Y3Ti3Rh9Si2 (P-62m, no. 189) was studied in r2SCAN, where its electrons per atom (filled shells, Y 4d) equals 2.1, its band centre from the Fermi level (filled shells, Y 4d) equals -2.89 eV, its electrons per atom (filled shells, Ti 3d) equals 2.7, its band centre from the Fermi level (filled shells, Ti 3d) equals -2.62 eV, its electrons per atom (filled shells, Rh 4d) equals 8.4 and its band centre from the Fermi level (filled shells, Rh 4d) equals -3.09 eV.

Within r2SCAN, Ta3P6TeO24 (R3) is found to have an electron density of states mass of 5.4 m_e, an effective density of conduction states at 300 K of 3.2e+20 per cm³, a distance to the next conduction band of its spin of 0.03 eV, a distance to the conduction bottom of the other spin of 0.10 eV, a hole mass of 11 m_e and a hole density of states mass of 8.2 m_e.